Computed values

Formula & System & Method & Remark & C_Q (e²qQ/h) of ⁶⁷Zn [MHz] \\
\hline
amorphous form of InGaZnO4 & Zn atom (bonded to 5 O; 2.63 Å from the defect) at interstitial H (charge +1; as a hydroxyl; nearest metals Zn at 2.5 Å, Ga at 2.5 Å, In at 2.6 Å, Zn at 2.6 Å and In at 2.9 Å) & HSE06 on r²SCAN geometries & such values missed their lab check; a learned potential made the glass; includes a lasting rearrangement of the glass & 31.1 \\